[r2SCAN+rVV10] a free-standing (-101) film of 8 cation layers cut from monoclinic (P21/c) Hf0.5Zr0.5O2, Hf and Zr in alternate planes, with 3 HF taken up on each face per 35 Å² cell (remark: not checked against measurements): effective co-ordination number of cation layer 1, counting inwards from each face and averaging the two = 6.6, effective co-ordination number of cation layer 2, counting inwards from each face and averaging the two = 6.7, effective co-ordination number of cation layer 3, counting inwards from each face and averaging the two = 6.7, effective co-ordination number of cation layer 4, counting inwards from each face and averaging the two = 6.75
[r2SCAN+rVV10] slab model of the tetragonal ZrO2 (001) surface (P42/nmc, free-standing, 6 cation layers), clean slab, indexed to a 3.6 × 3.6 × 5.2 Å bulk cell (remark: not checked against measurements): effective co-ordination number of cation layer 1, counting inwards from each face and averaging the two = 4.6, effective co-ordination number of cation layer 2, counting inwards from each face and averaging the two = 5.8, effective co-ordination number of cation layer 3, counting inwards from each face and averaging the two = 6.2
[r2SCAN+rVV10] free-standing HfO2 slab (parent phase: polar orthorhombic Pca21, orientation: (001), cation layers: 6), polar axis c, with 1 × (3 O replaced by 2 N) on each face per 26 Å² cell, faces named by its polarization as cut (remark: not checked against measurements; the film left that phase as it relaxed, and what it became depends on the search): effective coordination number CN_eff for cation plane 1, starting from the surface with positive polarization charge = 4.9, effective coordination number CN_eff for cation plane 2, starting from the surface with positive polarization charge = 5.9, effective coordination number CN_eff for cation plane 3, starting from the surface with positive polarization charge = 6.8, effective coordination number CN_eff for cation plane 4, starting from the surface with positive polarization charge = 6.8, effective coordination number CN_eff for cation plane 5, starting from the surface with positive polarization charge = 6.2, effective coordination number CN_eff for cation plane 6, starting from the surface with positive polarization charge = 4.8
[r2SCAN+rVV10] free-standing (0001) film of 4 cation layers cut from layered hexagonal (P63/mmc) AlN, clean slab, indexed to a 3.3 × 3.3 × 4.1 Å bulk cell (remark: not checked against measurements): effective co-ordination number of cation layer 1, counting inwards from each face and averaging the two = 3.9, effective co-ordination number of cation layer 2, counting inwards from each face and averaging the two = 4.7
[r2SCAN+rVV10] free-standing rutile (P42/mnm) GeO2(110) slab with 6 cation layers, bare surfaces (remark: not checked against measurements): effective co-ordination number of cation layer 1, counting inwards from each face and averaging the two = 5.3, effective co-ordination number of cation layer 2, counting inwards from each face and averaging the two = 6.0, effective co-ordination number of cation layer 3, counting inwards from each face and averaging the two = 6.0
[r2SCAN+rVV10] free-standing wz-GaN(10-10) (bulk space group P6_3mc, thickness of 8 cation layers), bare surfaces (remark: not checked against measurements): effective co-ordination number of cation layer 1, counting inwards from each face and averaging the two = 3.4, effective co-ordination number of cation layer 2, counting inwards from each face and averaging the two = 4.0, effective co-ordination number of cation layer 3, counting inwards from each face and averaging the two = 4.0, effective co-ordination number of cation layer 4, counting inwards from each face and averaging the two = 4.0